Calculated properties

Calculations on CsAl(NH2)4 (space group #85) with r2SCAN+rVV10 yield an average Bader charge of Cs of 0.84 e, an average Bader charge of Al of 2.52 e, an average Bader charge of N of -1.57 e and an average Bader charge of H of 0.36 e.
With DFT (r2SCAN), we obtain for TlAg(BF4)2 (space group #148) an average Bader charge of Tl of 0.94 e, an average Bader charge of Ag of 0.86 e, an average Bader charge of B of 2.52 e and an average Bader charge of F of -0.85 e.